Simulation summary

With r²SCANh, we obtain for Cu4WS5 (F-43m) a calculated E_g of 1.33 eV.

Calculations on AgAuBr4 (P-1) with HSEsol yield a calculated E_g of 1.24 eV.

Calculations on NaMgAs (P4/nmm) with HSE06 hybrid DFT yield a calculated E_g of 1.83 eV.

Calculations on LuAgCu4S4 (P2/m) with HSE06 hybrid DFT yield a calculated E_g of 1.64 eV.

With DFT (PBE), we obtain for TbMn2Ge2 (I4/mmm) (remark: 4f levels left out) a calculated E_g of 0.00 eV.

With HSE06 hybrid DFT, we obtain for NbRhSn half-Heusler a calculated E_g of 1.31 eV.

With HSE06 hybrid DFT, we obtain for ordered Hg0.75Zn0.25Te (I-42m) a calculated E_g of 0.47 eV.

With r2SCAN meta-GGA, we obtain for ordered Na0.5Li0.5SbO2 (P-1) a calculated E_g of 3.42 eV.